- MgZrPt2Sb2 in I-42d: r2SCAN shifted to the HSE06 gap refractive index at long wavelengths 4.21, electronic permittivity 17.7, refractive index at 589 nm 4.88, birefringence at long wavelengths 0.056, birefringence at 589 nm 0.022, onset of direct absorption at 1 per μm 0.73 eV